r2SCAN+rVV10 predicts that the reaction N-H* + Hf(OtBu)4 → N-Hf(OtBu)3* + tBuOH (Hf(OtBu)4 = tetrakis(tert-butoxo)hafnium) at a full inhibitor layer of acetic acid (bound by AcOH + NH2* → C2H3O2* + NH3; 4.3 per nm²), less one molecule per cell, on a-Si<sub>3</sub>N<sub>4</sub> with 4.3 NH<sub>2</sub>/nm² and 4.3 NH/nm² (1.16 nm² cell) (remark: not checked against measurements; its edge-sharing tetrahedra may be unusually reactive; one patch of a glass that a learned potential made; the slab has a lower form) has an energy of the transition state with respect to the separated reactants of 0.89 eV, a change in transition-state energy due to the inhibitor (inhibited − uninhibited, most favorable site on each) of 1.87 eV, a reaction energy to the adsorbed products, relative to the separated reactants of 0.74 eV and a reaction energy between isolated reactants and isolated products of 0.61 eV.
rev-vdW-DF2 gives the fragmentation of surface-bound SiIOH into surface-bound OH and SiI on the silicon-terminated (10-11) face of MoSi<sub>2</sub> in its hexagonal form (remark: this method missed its lab check) a forward barrier E<sub>a</sub>,fwd, referenced to the adsorbed reactant of 0.21 eV.
rev-vdW-DF2//r2SCAN+rVV10 predicts that the reaction 1/2 O2(g) → O(surface) on O-covered Al(111) at a coverage of 1.2 O atoms/nm², starting from the clean surface (0.83 nm² cell) (remark: r2SCAN+rVV10 missed its lab check) has a mean ΔE<sub>rxn</sub> from zero up to this coverage of -4.39 eV.
LAK on r2SCAN geometries gives an In atom (neighbours O at 2.00, 2.05, 2.08 and 2.10 Å; nearest metal Ga at 3.39 Å; 3.41 Å from the defect) at interstitial H (charge 0; as H on metal; nearest metals Zn at 1.7 Å, Ga at 3.0 Å, Zn at 3.4 Å, In at 3.4 Å and In at 3.5 Å) in amorphous mixed oxide of indium, gallium and zinc in the atomic proportions 2:1:2 (remark: a learned potential made the glass; the structure isn't a minimum in HSE06; the isotropic part lacks core polarization; this form is never the stable one in HSE06) a Fermi contact term for ¹¹⁵In of -29.4 MHz, a ¹¹⁵In hyperfine interaction along the principal axis of weakest coupling of -28.4 MHz, an A<sub>mid</sub>(¹¹⁵In) (hyperfine principal value of intermediate magnitude) of -29.3 MHz and a ¹¹⁵In HFCC (largest-magnitude principal component) of -30.7 MHz.
optB88-vdW//rev-vdW-DF2 gives the reaction SiH2F2* → SiHF2* + H* on Si-terminated tetragonal WSi2(112) (remark: the same calculation in rev-vdW-DF2 missed its lab check) a forward barrier E<sub>a</sub>,fwd, referenced to the adsorbed reactant of 0.51 eV and a transition-state energy referenced to the vapor-phase reactant of 0.20 eV.
HSE06 on r2SCAN geometries predicts that an O atom (bonded to 1 In and 3 Zn; 3.11 Å from the defect) at an O vacancy holding one H (charge +1; as H on metal; the missing O was bonded to 1 Ga and 3 Zn; nearest metals Zn at 1.8 Å, Zn at 1.9 Å, Zn at 2.3 Å, Ga at 2.8 Å and Zn at 3.3 Å) in amorphous mixed oxide of indium, gallium and zinc in the atomic proportions 1:3:6 (remark: such values missed their lab check; a learned potential made the glass) has a C_Q(¹⁷O) of -2.94 MHz.
PBEsol predicts that Ta-doped Σ9 (221)[1-10] symmetric tilt grain boundary in bcc Mo (one solute atom per 0.89 nm²) (remark: only its sign in r2SCAN was checked against measurements) has an effect of solute on work of separation, per solute atom, Rice-Wang (positive = cohesion-enhancing, negative = embrittling), ground-state solute site on either fracture surface of 0.29 eV.
harmonic transition-state theory on r2SCAN+rVV10//rev-vdW-DF2 predicts that the reaction SiHI* → SiH* + I* on Si-terminated C54-TiSi2(111) (remark: the same calculation in rev-vdW-DF2 missed its lab check on barriers) has a log10(k<sub>f</sub>/s⁻¹) at 200 °C of 7.6, a log10(k<sub>f</sub>/s⁻¹) at 300 °C of 8.5, a log10(k<sub>f</sub>/s⁻¹) at 400 °C of 9.1 and a log10 of the site-normalized backward rate constant in s⁻¹ at unit coverages, 300 °C of 8.2.
r2SCAN with HSE06 band edges predicts that a H substitutional on O in ZrHfO<sub>4</sub> [No. 65] (on the 4g site with 1 Hf + 2 Zr neighbours at a mean 2.10 Å, with the pure elements as reservoirs) (remark: not checked against measurements) has a ΔH<sub>f</sub> (E<sub>F</sub> = E<sub>VBM</sub> + E<sub>g</sub>/2) of 4.17 eV and an equilibrium charge state for a mid-gap Fermi level of 1 e.
r2SCAN with HSE06 band edges gives a Si interstitial defect in alpha-Ga<sub>2</sub>O<sub>3</sub> [No. 167] (in the growth that favours it most, with chemical potentials relative to the elements of -2.39 eV for Si) (remark: a lower state may be missing; an unsure finite-size correction; not checked against measurements) a formation energy at the VBM for charge state +4 of -9.18 eV, a formation energy at the VBM for charge state +3 of -4.81 eV and a ΔH<sub>f</sub> (E<sub>F</sub> = E<sub>VBM</sub> + E<sub>g</sub>/2) of 0.10 eV.
ωB97M-V/SMD//B3LYP-D4 predicts that the aqueous oxidation of the Si-Si bond of SiF2-Si on an edge of a ten-atom cage cut from silicon and capped with H, as on a (100) face (a cluster model of silicon) by peracetic acid (3 further explicit waters, etchant at 1 mol/L, multistep oxidation) (remark: this method missed its lab check) has an overall free-energy barrier ΔG‡ (25 °C, largest climb from the reactants or any earlier minimum) of 50.5 kJ mol⁻¹, a log₁₀(k<sub>TST</sub>/s⁻¹) per bond (25 °C, [etchant] = 1 M) of 4.0 and a log k<sub>2</sub> (Eyring, per bond, k<sub>2</sub> in M⁻¹ s⁻¹, 25 °C, infinite dilution) of 4.0.
r2SCAN gives the CsCl-type NiAl(110) / CsCl-type RuAl(110) junction (listed from the bottom up, strained by up to 2.1%, close-packed rows parallel) (remark: this method missed its lab check; an idealized interface; it has moments that may be an artifact) a work of adhesion W<sub>ad</sub> of the NiAl (lower)/RuAl (upper) interface of 4.50 J/m^2.
r2SCAN predicts that Si3Ge (P-4m2) with Ga on 1.04% of the Si sites (3.8×10²⁰ cm⁻³) (ordered alloy, periodic array of neutral dopants, site beside 2 Si and 2 Ge, at the undoped r2SCAN lattice, site symmetry mm2, no spin-orbit coupling) (remark: not checked against measurements; another form is close in energy, and other methods may prefer it) has a valence band maximum relative to the Fermi level of 0.181 eV and an ε<sub>c</sub> − ε<sub>F</sub> of 0.686 eV.
B3LYP-D4/C-PCM with no outer waters gives [Ni(NH<sub>2</sub>OH)(H<sub>2</sub>O)<sub>5</sub>]²⁺(aq) (octahedral, triplet, ligand bound by 1 amine N, protonated at O on N; ligand, in any protonation state: hydroxylamine) a Ni–N_amine bond distance of 2.086 angstrom, a shortest Ni–OH2 bond length of 2.092 angstrom and a max. nickel–water bond length r(Ni–O<sub>w</sub>) of 2.100 angstrom.
rev-vdW-DF2 predicts that Ti(HBr)(NH)Br adsorbed on TiN(100) exposing both N and Ti atoms (remark: this method missed its lab check) has a formation energy (reference phases: Ti(s), HBr(g), NH<sub>3</sub>(g), H<sub>2</sub>(g)) of -2.95 eV.
r2SCAN gives F at the coincidence-site interface formed by Rh(111) and wurtzite-type AlN(000-1) with N termination (substituting on the most compressed Rh site, one solute atom per 0.75 nm², matched at 4:3 surface cells, rotated by 30°, AlN strained by -0.1% and -0.1%) (remark: not checked against measurements; an idealized interface, with no sites tried inside the AlN) a segregation energy relative to a substitutional site in bulk Rh (negative = favorable segregation) of -1.73 eV.
scalar-relativistic r2SCAN predicts that an isolated pair of neutral P and Cd atoms (lowest electronic state found, spin-unrestricted) has a total spin squared ⟨S²⟩ at an interatomic distance of 0.25 Å of 0.75, a total spin squared ⟨S²⟩ at an interatomic distance of 0.3 Å of 3.77, a total spin squared ⟨S²⟩ at an interatomic distance of 0.35 Å of 0.75, a total spin squared ⟨S²⟩ at an interatomic distance of 0.4 Å of 0.76, a total spin squared ⟨S²⟩ at an interatomic distance of 0.45 Å of 0.75 and a total spin squared ⟨S²⟩ at an interatomic distance of 0.5 Å of 0.75.
optB88-vdW//rev-vdW-DF2 gives CHCC adsorbed on Si-terminated ZrSi2(021) (axes c < a < b) (remark: the same calculation in rev-vdW-DF2 missed its lab check) a reaction energy of formation from gaseous CH<sub>4</sub> and gaseous H<sub>2</sub> of 3.61 eV.
CCSD(T)//ωB97X-D3(BJ) predicts that gaseous MnF2 (name: manganese difluoride) (remark: not checked against measurements; spin-contaminated) has a vertical first electron affinity of 0.99 eV, an adiabatic electron affinity of 1.00 eV and an anion vertical electron detachment energy (VEDE) of 1.05 eV.
r2SCAN gives an O vacancy neighboring a H interstitial defect in α-Al<sub>2</sub>O<sub>3</sub> [No. 167] (charge -1, C1 symmetry, local vibrational mode: the highest of 3, mainly a stretch of Al-H) a proportion of the vibrational mode's kinetic energy localised on the hydrogen of the defect of 0.97, a mode kinetic energy fraction on Al at 1.53 Å from the defect's H of 0.02 and a polar angle θ of the displacement relative to c (defect H) of 43 °.
B2GP-PLYP-D3(BJ)//ωB97X-D3(BJ) gives gaseous GeCl4(PMe3) (name: tetrachloro(trimethylphosphine)germanium) (remark: not checked against measurements) a vertical ionization energy of 9.44 eV, an ionization energy (adiabatic, cation in loosely held pieces) of 7.55 eV, a vertical first electron affinity of 0.60 eV, an adiabatic electron affinity of 1.68 eV and an anion vertical electron detachment energy (VEDE) of 2.74 eV.
scalar-relativistic r2SCAN gives an isolated pair of neutral F and Te atoms (lowest electronic state found) a HOMO eigenvalue at an interatomic distance of 0.2 Å of -2.47 eV, a HOMO eigenvalue at an interatomic distance of 0.25 Å of -2.63 eV, a HOMO eigenvalue at an interatomic distance of 0.3 Å of -3.19 eV, a HOMO eigenvalue at an interatomic distance of 0.35 Å of -4.47 eV, a HOMO eigenvalue at an interatomic distance of 0.4 Å of -4.97 eV and a HOMO eigenvalue at an interatomic distance of 0.45 Å of -4.52 eV.
PBE0-D3(BJ)//ωB97X-D3(BJ) gives the gas-phase electron–VO<sub>2</sub>F collision process yielding the VO<sub>2</sub>⁺ fragment ion, a neutral F atom and 2 free electrons (remark: not checked against measurements) a thermochemical threshold at 0 K of 14.26 eV.
ωB97M-V/SMD//B3LYP-D4 gives the cleavage of the Si–N bond by aqueous HF<sub>2</sub>⁻ in the Si(CH<sub>3</sub>)<sub>3</sub>-NHSiH<sub>3</sub> cluster model of SiCN (3 further explicit waters, etchant at 1 mol/L, associative path) (remark: this method missed its lab check; ωB97M-V's Si-N barriers are far below those from measured etch rates) a gas-phase electronic contribution to ΔG‡ at 25 °C of 53.4 kJ mol⁻¹, a ΔΔG‡_solv (continuum model, 25 °C) of -40.5 kJ mol⁻¹, a zero-point energy contribution to the Gibbs free energy of activation at 25 °C of 13.7 kJ mol⁻¹, a thermal contribution to the activation enthalpy (excluding zero-point energy) at 25 °C of 1.3 kJ mol⁻¹ and an activation entropy term −TΔS‡ at 25 °C of 48.7 kJ mol⁻¹.
PBE0-D3(BJ)//ωB97X-D3(BJ) gives the gas-phase dissociative ionization e⁻ + GaHF2 → GaHF⁺ + F + 2 e⁻ (remark: not checked against measurements) a thermochemical threshold at 0 K of 13.26 eV.
ωB97M-V/SMD//B3LYP-D4 predicts that the aqueous cleavage of the Sn-O bond of Sn(OH)3-OSn(OH)3 (a cluster model of SnO2) by F⁻ (no further explicit waters, etchant at 1 mol/L, a path on which the metal first binds the new group) (remark: this method missed its lab check; includes the metal's uptake of water; the metal may hold too few waters; with so few waters the separated reactants lie too high, so the etchant seems too reactive; forms with a further bridge, which can be much lower, were left out) has a Gibbs energy change ΔG for forming the prereaction complex from the separated reactants at 25 °C of -47.6 kJ mol⁻¹, a relative Gibbs energy ΔG of the intermediate (bond uncleaved, incoming non-water group bound to the metal, 25 °C, separated reactants as zero) of -116.6 kJ mol⁻¹, a free energy of the second transition state (Sn–O bond breaking) relative to the isolated reactants at 25 °C of -5.5 kJ mol⁻¹ and a Gibbs free energy of the product complex relative to the separated reactants at 25 °C of -15.1 kJ mol⁻¹.
PBE0-D3(BJ)/SMD//B3LYP-D4 with 12 explicit outer waters predicts that the reaction [ZrCl(H<sub>2</sub>O)<sub>7</sub>]³⁺ + Cl⁻ ⇌ [ZrCl<sub>2</sub>(H<sub>2</sub>O)<sub>6</sub>]²⁺ + H<sub>2</sub>O in aqueous solution (remark: the same calculation in ωB97M-V/SMD missed its lab check; the method's mean absolute error on like measurements is 2.2 log units) has a log₁₀ K<sub>bind</sub> (25 °C) of -3.9.
optB88-vdW//r2SCAN+rVV10 gives the reaction O-H* + MoO2Cl2 → O-MoO2Cl* + HCl at a full inhibitor layer of butanal (bound by butanal + H* → C4H9O*; 3.0 per nm²), less one molecule per cell, on hydroxylated m-ZrO<sub>2</sub>(-111), bridging OH coverage 4.5 nm⁻² (1.33 nm² cell) (remark: not checked against measurements; other bonds change too) a reaction energy between isolated reactants and isolated products of -0.74 eV.
rev-vdW-DF2//r2SCAN+rVV10 gives the reaction NH2* + H* → NH3(g) (recombinative desorption) at two neighbouring top atoms (Ga-NH2 and Ga-H) on otherwise H-covered GaN(0001), strained by +3.0% in its plane (H on three top atoms in four, 1.11 nm² cell) (remark: r2SCAN+rVV10 missed its lab check on barriers) a forward activation energy of 1.11 eV, a reverse activation energy from the adsorbed products of 0.58 eV and an overall energy barrier including desorption (largest rise from any state to a later one) of 2.15 eV.
r2SCAN predicts that a lanthanum–oxygen divacancy in rhombohedral AlLaO<sub>3</sub> (charge -1) (remark: such values missed their lab check) has an initial-state chemical shift of the O 1s binding energy with respect to the defect-free host, averaged over 2 atoms located 2.4 Å from the center of the defect of -0.08 eV, an initial-state chemical shift of the O 1s binding energy with respect to the defect-free host, averaged over 2 atoms located 2.5 Å from the center of the defect of -0.06 eV, an initial-state chemical shift of the O 1s binding energy with respect to the defect-free host, averaged over 2 atoms located 3.0 Å from the center of the defect of -0.33 eV, an initial-state chemical shift of the O 1s binding energy with respect to the defect-free host, averaged over 4 atoms located 3.4 Å from the center of the defect of 0.14 eV, an initial-state chemical shift of the O 1s binding energy with respect to the defect-free host, averaged over 2 atoms located 3.5 Å from the center of the defect of -0.43 eV and an initial-state chemical shift of the O 1s binding energy with respect to the defect-free host, averaged over 2 atoms located 3.6 Å from the center of the defect of -0.41 eV.
DD-RSH-CAM predicts that a Co interstitial defect in Al<sub>7</sub>ScN<sub>8</sub> [No. 8] (an ordered alloy) (remark: a lower state may be missing; this method missed its lab check) has a minimum stable charge q<sub>min</sub> of -1 e.
ωB97M(2)//PBE0-D3(BJ) gives the gas-phase reaction Co(MeCp)2 + H2 → Co(MeCp)H + MeCpH (remark: not checked against measurements; far from the other functionals; a ground state's spin is unsure) a molar enthalpy of reaction, Δ_rH_m, at 298 K of 295.1 kJ mol⁻¹.